First-principles data

CdPb$_2$S$_3$ (space group Immm) | r²SCAN | hole mass (harmonic mean over directions) 0.299 m_e